{"compound": "bare ruthenium(10-10)", "system": "reaction C5H14NSi* → CH2* + C4H12NSi* at a full inhibitor layer of (dimethylamino)trimethylsilane (bound by SiMe3(NMe2) → SiC5H14N* + ½ H2; 2.2 per nm²), A = 0.92 nm² per cell", "method": "rev-vdW-DF2//r2SCAN+rVV10", "remark": "r2SCAN+rVV10 missed its lab check on layers' densities and losses; its electronic state is in doubt; r2SCAN+rVV10's magnetism here may be an artefact", "activation energy (E_act) [eV]": 0.23}
{"compound": "amorphous HfO2 with 6.7 OH per nm²", "system": "tetraisopropoxohafnium adsorbed on a full inhibitor layer of bis(dimethylamino)dimethylsilane (bound by SiMe2(NMe2)2 + H* → SiC4H12N* + C2H7N; 1.7 per nm²), 1.19 nm² cell, gas at 10 Pa", "method": "transition-state theory on r2SCAN+rVV10", "remark": "not checked against measurements; crowded by its periodic images; one patch of a glass that a learned potential made; with estimated vibrations", "log10 of the equilibrium fractional coverage by the intact molecule at 250 °C, ignoring reactions": -7.2}
{"compound": "bare TiN(100)", "system": "reaction C8H11O2Si* + H2 → C8H12O2Si + H* at a full inhibitor layer of trimethoxy(phenyl)silane (bound by SiPh(OMe)3 → SiC8H11O2* + CH3O*; 1.1 per nm²), 1.78 nm² cell", "method": "rev-vdW-DF2//r2SCAN+rVV10", "remark": "r2SCAN+rVV10 missed its lab check on layers' densities and losses; other bonds change too", "overall reaction energy, separated reactants to separated products [eV]": 2.19}
{"compound": "amorphous Al2O3 surface with an OH density of 7.2 nm⁻² and chemisorbed O-Co(CO)2* formed when CoCp(CO)2 reacts at O-H* and releases CpH", "system": "H2 adsorbed, A = 1.11 nm² per cell", "method": "r2SCAN+rVV10", "remark": "one patch of a glass that a learned potential made; the slab has a lower form", "minimum H(molecule)–Co(surface) distance [angstrom]": 2.82, "net molecular charge in the adsorbed state (Bader partitioning) [e]": -0.01}
{"compound": "amorphous SiO2 film surface with an areal OH density of 4.1/nm²", "system": "reaction O-H* + AlH3(NMe3) → O-AlH2(NMe3)* + H2 (AlH3(NMe3) = trihydrido(trimethylamine)aluminium) at a full inhibitor layer of (dimethylamino)trimethylsilane (bound by SiMe3(NMe2) + H* → SiC3H9* + C2H7N; 2.8 per nm²), A = 1.45 nm² per cell", "method": "r2SCAN+rVV10", "remark": "not checked against measurements; one patch of a glass that a learned potential made; the slab has a lower form", "energy of the transition state with respect to the separated reactants [eV]": 0.72, "ΔE‡ (from the adsorbed state) [eV]": 1.15, "TS energy on the inhibited surface relative to that on the uninhibited surface, each at its best site [eV]": 1.47, "reaction energy to the adsorbed products, relative to the separated reactants [eV]": -0.84, "overall reaction energy, separated reactants to separated products [eV]": -0.75}
{"compound": "bare tungsten(110)", "system": "dimethylbis(methylcyclopentadienyl)hafnium adsorbed on a full inhibitor layer of aniline (bound by aniline → C6H6N* + ½ H2; 2.7 per nm²), 1.48 nm² supercell, gas pressure 10 Pa", "method": "transition-state theory on rev-vdW-DF2//r2SCAN+rVV10", "remark": "not checked against measurements; with estimated vibrations", "log10 of the equilibrium fractional coverage by the intact molecule at 250 °C, ignoring reactions": -8.1}
{"compound": "bare copper(111)", "system": "bis(hexafluoroacetylacetonato)copper adsorbed on a full inhibitor layer of aniline (bound by aniline → C6H6N* + ½ H2; 5.4 per nm²), A = 1.48 nm² per cell", "method": "transition-state theory on optB88-vdW//r2SCAN+rVV10", "remark": "not checked against measurements; crowded by its periodic images; with estimated vibrations", "Arrhenius E_a for molecular desorption at 250 °C [eV]": 1.32, "150 °C rate constant for desorption as the intact molecule, as log10(k/s⁻¹)": 3.1, "250 °C rate constant for desorption as the intact molecule, as log10(k/s⁻¹)": 6.1, "350 °C rate constant for desorption as the intact molecule, as log10(k/s⁻¹)": 8.1}
{"compound": "Ge(100)-(2×1), with one H on each dimer atom", "system": "reaction Si2H6 → SiH2(SiH3)* + H*, 1.28 nm² cell", "method": "r2SCAN+rVV10", "final-state (FS) bond length of the new Si–Ge bond [angstrom]": 2.38, "final-state (FS) bond length of the new H–Ge bond [angstrom]": 1.53}